First-principles data

| crystal | system | method | remark | initial-state O 1s binding-energy shift (relative to its element's mean in the defect-free film) [eV] | initial-state O 1s binding-energy shift (relative to the same atom without the defect) [eV] |
|---|---|---|---|---|---|
| glassy InGaZnO4 | O atom (bonded to 1 In and 2 Zn; 3.60 Å from the defect) at interstitial H (charge +1; as a hydroxyl; nearest metals Zn at 2.4 Å, In at 2.7 Å, In at 2.9 Å, Zn at 2.9 Å and In at 2.9 Å) | r2SCAN | not checked against measurements; a learned potential made the glass; includes a lasting rearrangement of the glass; without the cell's charged background, about 0.2 eV higher per unit of positive charge; with the core hole its sign may differ | -0.70 | -0.01 |